Calculated properties

| crystal | space group | theory | remark | maximum zone-center phonon frequency (no LO-TO splitting) [cm^-1] |
|---|---|---|---|---|
| Cd3Be2Te5 | R3m | SevenNet-l3i5 (machine-learned potential) | without LO-TO splitting | 445 |
| CaCdCu4O6 | P21/m, monoclinic | PBEsol | without LO-TO splitting | 609 |